DFT results

We ran HSE06 on Ag at the Si position in 4H-carborundum in P6₃mc (4H polytype, charge +1, spin 1, on the hexagonal site of Si, about C1 symmetry, nucleus: Ag with 4 C at 2.12 to 2.15 Å, part of the defect, 2.14 Å from the atom with the most spin) and found that its ∫(ρ↑ − ρ↓) dV over the atom's Voronoi cell is 0.285 electrons, its s contribution to the site's PAW-sphere spin magnetisation is -0.008 electrons, its p-orbital spin population in the atom's PAW sphere is 0.057 electrons, its integrated d spin density inside the atomic PAW sphere is 0.137 electrons and its atomic f spin population ρ_f (PAW sphere) is 0.002 electrons.

We ran rev-vdW-DF2 on solid Y(C11H21Si2)3 (C11H21Si2 has SMILES C[Si](C)(C)c1cc[c-]([Si](C)(C)C)c1) (crystalline molecular solid, P21/c symmetry, primitive-cell Z = 4) and found that its mean Y-C bond length is 2.704 Å, its min. intermol. C-H dist. is 2.70 Å, its nearest H–H distance between neighbouring molecules is 2.26 Å and its nearest C–C distance between neighbouring molecules is 3.48 Å.

We ran HSE06 on Ca-Nb co-doped m-HfO₂ (P21/c), 6.25 cat% Ca and 12.5 cat% Nb (σ = 0, single SQS configuration, Hf₂₆Nb₄Ca₂O₆₄) and found that its mean static dielectric constant at fixed strain is 18.6, its minimum principal static dielectric constant (clamped, constant strain) is 15.2, its intermediate principal static dielectric constant at constant strain is 19.3 and its maximum principal value of the clamped static dielectric tensor (constant strain) is 21.1.

When Ir(acac)(CO)₂_ad → Ir(CH₃C(O)CC(CH₃)O)(CO)₂_ad + H_ad on iridium (111) bearing 15.5 preadsorbed Zn per nm² (1.61 nm² cell, acac: acetylacetonate) is calculated with rev-vdW-DF2 (remark: this method missed its lab check on clean surfaces' barriers; it binds differently on the clean surface), the transition-state energy relative to that on the clean surface, both referenced to the gas phase is 3.96 eV.

We ran LAK on r2SCAN+rVV10 geometries on 2H-MoTe2 (P63/mmc) with Re on 3.12% of the Mo sites (4.1×10²⁰ cm⁻³) (bulk layered crystal, periodic array of neutral dopants, at the undoped r2SCAN+rVV10 lattice, site symmetry mm2, no spin-orbit coupling) (remark: not checked against measurements; another form is close in energy, and other methods may prefer it; other states lie between the host-like edges) and found that its calculated ΔE_g on doping (host-like band edges) is -0.003 eV.

When the reaction SiHBr* → SiH* + Br* on Si-terminated Mo5Si3(110) is calculated with harmonic transition-state theory on RPBE//rev-vdW-DF2, the decadic logarithm of the forward rate coefficient in s⁻¹ at 200 °C is 5.6, the decadic logarithm of the forward rate coefficient in s⁻¹ at 300 °C is 6.8, the decadic logarithm of the forward rate coefficient in s⁻¹ at 400 °C is 7.6 and the log10 of the backward rate constant in site⁻¹ s⁻¹ at 300 °C and unit coverages is 4.2.

We ran r²SCAN on diffusion of interstitial H in MoSi₂ (moly disilicide) in I4/mmm (at the energy maximum along the (001) in-plane migration path, 2 Si and 1 Mo around H) and found that its shortest H-Si interatomic distance is 1.63 Å, its shortest H-Mo interatomic distance is 1.71 Å, its shortest distance from H to any Si site of the undistorted host lattice is 1.41 Å and its site-to-site distance d for the H jump is 2.26 Å.

We ran ωB97M-V/SMD//B3LYP-D4 on the second transition state in the aqueous cleavage of the Si-H bond of SiH2(CH3)-H (a cluster model of hydrogen-rich SiC or SiCO) by OH⁻ (3 further explicit waters, etchant at 1 mol/L, associative path; at this point: Si-H breaks) and found that its WBI(Si–H_leaving) is 0.16, its intrinsic atomic orbital (IAO) charge on the Si center is 1.16 e and its IAO-derived partial atomic charge on the H being displaced is -0.53 e.

We ran LAK on r2SCAN geometries on an O atom (bonded to 1 In and 3 Ga; to 1 In and 2 Ga without the defect; 2.34 Å from the defect) at an O vacancy (charge +2; the missing O was bonded to 3 Ga; nearest metals Ga at 2.0 Å, Ga at 2.1 Å, Ga at 2.2 Å, In at 3.2 Å and Ga at 3.7 Å) in amorphous InGaO_x (In/Ga = 1/2) (remark: such values missed their lab check; a learned potential made the glass; includes a lasting rearrangement of the glass) and found that its oxygen-17 quadrupolar coupling C_Q is 3.87 MHz.

When an O atom (bonded to 4 Zn; 3.18 Å from the defect) at an O vacancy (charge +2; the missing O was bonded to 1 In and 2 Zn; nearest metals Zn at 2.2 Å, In at 2.2 Å, Zn at 2.2 Å, Zn at 2.5 Å and Zn at 2.8 Å) in amorphous InZnO_x (In/Zn = 1/3) is calculated with HSE06 on r2SCAN geometries (remark: such values missed their lab check; a learned potential made the glass), the oxygen-17 quadrupolar coupling C_Q is -1.59 MHz.

When Sr at the Hf position neighboring H at an interstitial site in ordered Hf₀.₅Zr₀.₅O₂ in Pc (polar orthorhombic phase, Hf and Zr in alternate (001) planes, charge 0, spin 1/2, about C1 symmetry, nucleus: O with 1 O at 2.08 Å, 1 Hf at 2.09 Å, 1 Zr at 2.10 Å and 1 Sr at 2.32 Å, with the most spin) is calculated with HSE06 (remark: this charge is never the stable one), the a_iso(¹⁷O) is -56.6 MHz, the electron–nuclear dipolar coupling constant T for ¹⁷O (A∥ = A_iso + 2T) is -96.7 MHz, the ¹⁷O nuclear quadrupole coupling e²Qq/h is -9.97 MHz, the η_EFG is 0.37, the ∫(ρ↑ − ρ↓) dV over the atom's Voronoi cell is 0.598 electrons and the s contribution to the site's PAW-sphere spin magnetisation is 0.011 electrons.

We ran PW6B95-D3(BJ)//ωB97X-D3(BJ) on the product complex for the gas-phase ligand-exchange reaction WO₂Cl₂ + Ga(CH₃)₃ → WO₂(CH₃)Cl + Ga(CH₃)₂Cl (singlet state) (remark: not checked against measurements) and found that its relative enthalpy ΔH at 298 K (isolated reactants taken as zero) is -117.4 kJ/mol.